Calculations on orthorhombic ZnSiN2 in Pna21, #33 with an optimally tuned hybrid (PBE-based, with a spin-orbit correction) yield a computed excess of the least direct gap over the band gap, by the optimally tuned hybrid of 0.30 eV.

Calculations on AgCd2AlSe4 in I-42m, #121 with an optimally tuned hybrid (PBE-based, with a spin-orbit correction) yield a computed excess of the least direct gap over the band gap, by the optimally tuned hybrid of 0.00 eV.

Calculations on 3R-MoS2 with an optimally tuned hybrid (PBE-based, with a spin-orbit correction) yield a computed excess of the least direct gap over the band gap, by the optimally tuned hybrid of 0.64 eV.

Calculations on T2-MgAl2C2 in P-3m1, #164 with an optimally tuned hybrid (PBE-based) yield a computed excess of the least direct gap over the band gap, by the optimally tuned hybrid of 1.32 eV, a tuned share of exact exchange at short range of 19.8 % and a spread of the Wannier function that it's tuned on of 2.31 Å².